[DFT (r2SCAN)] SnZnCa2 in Amm2: electrons per atom (filled shells, Zn 3d) = 10, band centre from the Fermi level (filled shells, Zn 3d) = -7.08 eV, electrons per atom (filled shells, Sn 5s) = 1.7, band centre from the Fermi level (filled shells, Sn 5s) = -6.99 eV, electrons per atom (filled shells, Sn 5p) = 4.3, band centre from the Fermi level (filled shells, Sn 5p) = -1.58 eV